Simulation summary

Q: What does ωB97X-D3(BJ) give for the transition state of the gas-phase reaction MoH2Cp2 + HOSiH2OSiH2OH → MoH(OSiH2OSiH2OH)Cp2 + H2 (singlet path; path: direct proton transfer from the second OH; second reactant: a molecular model of a pair of neighbouring silanols; surface modeled: silica)?
A: The distance between the Mo and H atoms of the bond being broken is 2.32 Å, the Mo-H Mayer bond order (breaking bond) is 0.20, the H-O distance (shorter breaking bond) is 0.99 Å, the H-O Mayer bond order (shorter breaking bond) is 0.86, the H-O distance (longer breaking bond) is 1.76 Å and the H-O Mayer bond order (longer breaking bond) is 0.04.

Task: estimate the ωB97X-D3(BJ) result for the gas-phase ligand exchange MoHCp(CO)3 + AlCl3 → MoCpCl(CO)3 + AlHCl2.
Answer: bond length r(Mo–H) (reactant 1, reacting bond) 1.70 Å, Mayer bond order of the reacting Mo-H bond in the first reactant 0.72, q_Hirshfeld(Mo) in the first reactant 0.30 e, Al–Cl bond length (reacting bond, second reactant) 2.07 Å, Al-Cl Mayer BO (reacting bond, reactant 2) 1.27 and Hirshfeld charge on Al in the second reactant 0.54 e